Simulation summary

- Bi3BePS4 (P-43m): PET-OMat-S (machine-learned potential) lowest optical phonon at the zone centre (negative if imaginary) -153.4 cm⁻¹
- AlAuAsI (R3m): SevenNet-0 (machine-learned potential) lowest optical phonon at the zone centre (negative if imaginary) -27.87 cm⁻¹
- TaSiGe2 (P3m1): PET-MAD-S 1.6 (machine-learned potential) lowest optical phonon at the zone centre (negative if imaginary) -42.98 cm⁻¹
- Ta2HfTiO8 (Immm): MACE-MPA-0 (machine-learned potential) lowest optical phonon at the zone centre (negative if imaginary) 42.57 cm⁻¹
- tetragonal TiBaO3, P = 8 GPa: PET-OMAD-S+D3(BJ) (machine-learned potential) (remark: doubtful) lowest optical phonon at the zone centre (negative if imaginary) 95.72 cm⁻¹
- 2H-WSe2 (P6_3/mmc): PBE+D3(BJ) lowest optical phonon at the zone centre (negative if imaginary) 26.56 cm⁻¹
- Bi2O2Se (I4/mmm), at 4.5 GPa: MACE-MPA-0 (machine-learned potential) lowest optical phonon at the zone centre (negative if imaginary) 64.90 cm⁻¹
- wurtzite CdS, -2% uniaxial deformation along [11-20]: DFT (PBEsol) lowest optical phonon at the zone centre (negative if imaginary) 39.93 cm⁻¹
- hexagonal diamond Si (P6_3/mmc), +1.6% uniaxial deformation along [0001]: r2SCAN meta-GGA lowest optical phonon at the zone centre (negative if imaginary) 115.9 cm⁻¹
- BP, free-standing 2D crystal: RPBE lowest optical phonon at the zone centre (negative if imaginary) 258.8 cm⁻¹
- GaInS3 (R-3): MACE-MPA-0 (machine-learned potential) lowest optical phonon at the zone centre (negative if imaginary) 60.46 cm⁻¹
- AlGaAsSb (Pmm2), -1% biaxial strain parallel to (001): DFT-LDA lowest optical phonon at the zone centre (negative if imaginary) 63.74 cm⁻¹